Calculated properties

Crystal  System  Functional  Magnetic moment within the H's atomic spheres (at 1.79 fs) [μB]  Magnetic moment within the H's atomic spheres (at 4.33 fs) [μB]  Magnetic moment within the H's atomic spheres (at 8.36 fs) [μB]  Magnetic moment within the H's atomic spheres (at 14.17 fs) [μB]  Magnetic moment within the H's atomic spheres (at 21.49 fs) [μB]
GaN(10-10), with one F on each top Ga and one H on each top N  recoil ejection of H from the surface, kick along the outward normal to the H atom, which has 1 H-N bond to the surface and lies 0.65 Å below the highest atom, 0.99 nm² cell at 0 K, one trajectory after a recoil of 5.469 eV  r2SCAN molecular dynamics  0.00  0.22  0.32  0.36  0.37